{"compound": "orthorhombic Au2IrY5", "space_group": "Pbam", "method": "r²SCAN", "450 nm reflectance [%]": 38, "550 nm reflectance [%]": 47, "633 nm reflectance [%]": 53, "650 nm reflectance [%]": 52}
{"compound": "rhombohedral AlZn", "space_group": "R-3m", "method": "r²SCAN", "450 nm reflectance [%]": 87, "550 nm reflectance [%]": 86, "633 nm reflectance [%]": 84, "650 nm reflectance [%]": 83}
{"compound": "orthorhombic SnAuYTe3", "space_group": "Cmcm", "method": "r²SCAN+rVV10", "450 nm reflectance [%]": 55, "550 nm reflectance [%]": 52, "633 nm reflectance [%]": 49, "650 nm reflectance [%]": 49}
{"compound": "Ca2MgIn8", "space_group": "P4/mmm", "method": "r²SCAN", "450 nm reflectance [%]": 78, "550 nm reflectance [%]": 79, "633 nm reflectance [%]": 81, "650 nm reflectance [%]": 82}
{"compound": "rhombohedral InPt8La3", "space_group": "R3m", "method": "r²SCAN", "450 nm reflectance [%]": 55, "550 nm reflectance [%]": 55, "633 nm reflectance [%]": 52, "650 nm reflectance [%]": 52}
{"compound": "orthorhombic CrW5", "space_group": "Cmmm", "method": "r²SCAN", "450 nm reflectance [%]": 56, "550 nm reflectance [%]": 55, "633 nm reflectance [%]": 55, "650 nm reflectance [%]": 55}
{"compound": "orthorhombic Sn2PdSr", "space_group": "Cmcm", "method": "r²SCAN", "450 nm reflectance [%]": 48, "550 nm reflectance [%]": 45, "633 nm reflectance [%]": 44, "650 nm reflectance [%]": 44}
{"compound": "orthorhombic Sc3YS4", "space_group": "Cmmm", "method": "r²SCAN", "450 nm reflectance [%]": 24, "550 nm reflectance [%]": 67, "633 nm reflectance [%]": 81, "650 nm reflectance [%]": 83}
{"compound": "tetragonal Ag6Sr2P5", "space_group": "I4/mmm", "method": "r²SCAN", "450 nm reflectance [%]": 37, "550 nm reflectance [%]": 35, "633 nm reflectance [%]": 32, "650 nm reflectance [%]": 32}
{"compound": "hexagonal Sn4Zn2Li3", "space_group": "P63/mmc", "method": "r²SCAN", "450 nm reflectance [%]": 52, "550 nm reflectance [%]": 52, "633 nm reflectance [%]": 44, "650 nm reflectance [%]": 43}
{"compound": "tetragonal Y3Ge2", "space_group": "P4/mbm", "method": "r²SCAN", "450 nm reflectance [%]": 46, "550 nm reflectance [%]": 46, "633 nm reflectance [%]": 44, "650 nm reflectance [%]": 43}
{"compound": "Hf3Pd2Cu", "space_group": "P4/mmm", "method": "r²SCAN", "450 nm reflectance [%]": 37, "550 nm reflectance [%]": 58, "633 nm reflectance [%]": 67, "650 nm reflectance [%]": 68}
{"compound": "trigonal Ga2Rh2ScLa", "space_group": "P-3m1", "method": "r²SCAN", "450 nm reflectance [%]": 46, "550 nm reflectance [%]": 50, "633 nm reflectance [%]": 56, "650 nm reflectance [%]": 56}
{"compound": "orthorhombic Al3Ni5", "space_group": "Pbam", "method": "r²SCAN", "450 nm reflectance [%]": 48, "550 nm reflectance [%]": 59, "633 nm reflectance [%]": 61, "650 nm reflectance [%]": 62}
{"compound": "monoclinic GaIn11Ba", "space_group": "C2/m", "method": "r²SCAN", "450 nm reflectance [%]": 83, "550 nm reflectance [%]": 82, "633 nm reflectance [%]": 83, "650 nm reflectance [%]": 83}
{"compound": "tetragonal Al4Ga2PdCa", "space_group": "P4/mmm", "method": "r²SCAN", "450 nm reflectance [%]": 55, "550 nm reflectance [%]": 46, "633 nm reflectance [%]": 48, "650 nm reflectance [%]": 48}
{"compound": "tetragonal Pd3HfMg2", "space_group": "P4/mmm", "method": "r²SCAN", "450 nm reflectance [%]": 46, "550 nm reflectance [%]": 50, "633 nm reflectance [%]": 57, "650 nm reflectance [%]": 59}
{"compound": "Sr2PtCu", "space_group": "Amm2", "method": "r²SCAN", "450 nm reflectance [%]": 42, "550 nm reflectance [%]": 46, "633 nm reflectance [%]": 48, "650 nm reflectance [%]": 47}
{"compound": "tetragonal In4ZnAu3Sr2", "space_group": "P-4m2", "method": "r²SCAN", "450 nm reflectance [%]": 51, "550 nm reflectance [%]": 70, "633 nm reflectance [%]": 70, "650 nm reflectance [%]": 69}
{"compound": "hexagonal Sn2Al3CuY3", "space_group": "P-62m", "method": "r²SCAN", "450 nm reflectance [%]": 52, "550 nm reflectance [%]": 53, "633 nm reflectance [%]": 56, "650 nm reflectance [%]": 56}
{"compound": "monoclinic Sn4Ni2Y3", "space_group": "C2/m", "method": "r²SCAN", "450 nm reflectance [%]": 42, "550 nm reflectance [%]": 41, "633 nm reflectance [%]": 43, "650 nm reflectance [%]": 45}
{"compound": "orthorhombic Bi2GaIn2", "space_group": "Ibam", "method": "r²SCAN+rVV10", "450 nm reflectance [%]": 82, "550 nm reflectance [%]": 82, "633 nm reflectance [%]": 82, "650 nm reflectance [%]": 82}
{"compound": "tetragonal Ga4Au4Ca", "space_group": "P42/nmc", "method": "r²SCAN", "450 nm reflectance [%]": 64, "550 nm reflectance [%]": 68, "633 nm reflectance [%]": 70, "650 nm reflectance [%]": 70}
{"compound": "cubic SnAgSrBa", "space_group": "F-43m", "method": "r²SCAN", "450 nm reflectance [%]": 60, "550 nm reflectance [%]": 47, "633 nm reflectance [%]": 37, "650 nm reflectance [%]": 42}